Simulation summary

compound & system & functional & remark & result \\
\hline
a-HfO2 (6.7 OH/nm²) & tetrakis(dimethylamido)hafnium adsorbed on a full inhibitor layer of butanoic acid (bound by nPrCOOH + OH* → C4H7O2* + H2O; 5.0 per nm²), less one molecule per cell,, lateral cell area: 1.19 nm² & optB88-vdW//r2SCAN+rVV10 & not checked against measurements; one patch of a glass that a learned potential made & non-dissociative adsorption energy (negative if bound) -1.14 eV \\
clean (100)-oriented TiN surface & reaction Mn(EtCp)2 → C14H17Mn* + H* (by C-H scission, on the surface's metal atoms; Mn(EtCp)2 = bis(ethylcyclopentadienyl)manganese), lateral cell area: 1.16 nm² & r2SCAN+rVV10 & crowded by its periodic images & Bader charge on the reacting Ti atom in the transition state 1.94 e; Bader charge on the reacting C atom in the transition state -0.38 e; Bader charge on the reacting H atom in the transition state -0.16 e \\